First-principles data

[BLYP] LaYRh₂ (Pm) (remark: doubtful: it includes the strain energy of another functional's geometry): excess enthalpy over a mechanical mixture of Cmcm LaRh and Cmcm YRh = 12.48 meV atom⁻¹